a-GaZnO (Ga:Zn = 5:1), Ga atom (bonded to 4 O; 3.33 Å from the defect) at interstitial H (charge -1; as a hydroxyl; nearest metals Ga at 2.3 Å, Ga at 2.4 Å, Ga at 2.4 Å, Ga at 2.9 Å and Ga at 3.0 Å); LAK on r²SCAN geometries (remark: such values missed their lab check; a learned potential made the glass; metals trap two of the electrons, and in HSE06 such forms are almost never as stable as charge +1); gallium-71 quadrupolar coupling C_Q 17.5 MHz
InGaZnO₄ in a low-density amorphous state at 5.53 g/cm³, Ga atom (bonded to 5 O; 3.69 Å from the defect) at interstitial H (charge -1; as a hydroxyl; nearest metals Zn at 2.3 Å, Zn at 2.4 Å, Ga at 3.0 Å, In at 3.0 Å and Zn at 3.0 Å); r²SCAN (remark: such values missed their lab check; a learned potential made the glass; metals trap two of the electrons, and in HSE06 such forms are almost never as stable as charge +1; includes a lasting rearrangement of the glass); gallium-71 quadrupolar coupling C_Q -5.8 MHz; η_Q 0.74
amorphous phase of In-Ga-Zn-O with 1:3:2 cation stoichiometry, Ga atom (bonded to 4 O at 1.79 to 1.86 Å) (the lower in coupling of 2 such), quenched sample no. 1, free of defects; r²SCAN with semicore states (remark: such values missed their lab check; a learned potential made the glass); gallium-71 quadrupolar coupling C_Q -19.7 MHz
a-InGaO (In:Ga = 1:1), Ga atom (bonded to 4 O; 3.93 Å from the defect) at an O vacancy (charge +2; the missing O was bonded to 2 In and 1 Ga; nearest metals In at 2.2 Å, In at 2.2 Å, Ga at 2.3 Å, Ga at 3.5 Å and Ga at 3.5 Å); r²SCAN (remark: such values missed their lab check; a learned potential made the glass; the sign means little, as η is near 1); gallium-71 quadrupolar coupling C_Q 6.2 MHz; η_Q 0.97
amorphous phase of In-Ga-Zn-O with 4:2:3 cation stoichiometry, Ga atom (bonded to 4 O; 3.76 Å from the defect) at an O vacancy holding two H (charge 0; as two H on metals; the missing O was bonded to 2 In and 2 Ga; nearest metals Ga at 1.7 Å, Ga at 2.2 Å, In at 2.4 Å, In at 2.4 Å and Zn at 3.6 Å); HSE06 on r²SCAN geometries (remark: such values missed their lab check; a learned potential made the glass); gallium-71 quadrupolar coupling C_Q -6.5 MHz
amorphous phase of In-Ga-Zn-O with 3:1:2 cation stoichiometry, Ga atom (bonded to 5 O at 1.87 to 2.07 Å), quenched sample no. 4, free of defects; r²SCAN with semicore states (remark: such values missed their lab check; a learned potential made the glass); gallium-71 quadrupolar coupling C_Q -14.0 MHz
amorphous phase of In-Ga-Zn-O with 2:1:1 cation stoichiometry, Ga atom (bonded to 4 O; 3.94 Å from the defect) at interstitial H (charge -1; as H on metal; nearest metals Ga at 1.8 Å, In at 2.0 Å, Zn at 2.5 Å, In at 3.1 Å and Ga at 3.2 Å); LAK on r²SCAN geometries (remark: such values missed their lab check; a learned potential made the glass; usually not the lowest form at this charge); gallium-71 quadrupolar coupling C_Q -15.6 MHz
amorphous form of Ga₂O₃, Ga atom (bonded to 5 O at 1.87 to 2.06 Å), quenched sample no. 2, free of defects; r²SCAN with semicore states (remark: such values missed their lab check; a learned potential made the glass); gallium-71 quadrupolar coupling C_Q 11.6 MHz
amorphous phase of In-Ga-Zn-O with 1:3:6 cation stoichiometry, Ga atom (bonded to 4 O; 3.65 Å from the defect) at interstitial H (charge -1; as a hydroxyl; nearest metals Ga at 2.4 Å, Zn at 2.6 Å, In at 2.7 Å, In at 2.7 Å and Zn at 3.0 Å); r²SCAN (remark: such values missed their lab check; a learned potential made the glass; metals trap two of the electrons, and in HSE06 such forms are almost never as stable as charge +1); gallium-71 quadrupolar coupling C_Q 23.1 MHz; η_Q 0.46
amorphous phase of In-Ga-Zn-O with 10:1:1 cation stoichiometry, Ga atom (bonded to 4 O; 2.35 Å from the defect) at interstitial H (charge -1; as a hydroxyl; nearest metals Ga at 2.4 Å, In at 2.4 Å, Zn at 2.6 Å, In at 2.8 Å and In at 3.1 Å); r²SCAN (remark: such values missed their lab check; a learned potential made the glass; metals trap two of the electrons, and in HSE06 such forms are almost never as stable as charge +1; includes a lasting rearrangement of the glass); gallium-71 quadrupolar coupling C_Q 19.1 MHz; η_Q 0.88
amorphous phase of In-Ga-Zn-O with 3:2:1 cation stoichiometry, Ga atom (bonded to 6 O; to 5 O without the defect; 3.34 Å from the defect) at interstitial H (charge -1; as a hydroxyl; nearest metals Ga at 2.4 Å, Zn at 2.6 Å, In at 2.7 Å, Ga at 2.8 Å and In at 2.9 Å); HSE06 on r²SCAN geometries (remark: such values missed their lab check; a learned potential made the glass; it may ionize in a larger cell; metals trap two of the electrons, and in HSE06 such forms are almost never as stable as charge +1); gallium-71 quadrupolar coupling C_Q -10.3 MHz
a-InGaO (In:Ga = 1:5), Ga atom (bonded to 4 O; 3.86 Å from the defect) at interstitial H (charge +1; as a hydroxyl; nearest metals In at 2.4 Å, Ga at 2.5 Å, In at 2.6 Å, Ga at 3.0 Å and Ga at 3.4 Å); LAK on r²SCAN geometries (remark: such values missed their lab check; a learned potential made the glass); gallium-71 quadrupolar coupling C_Q -13.5 MHz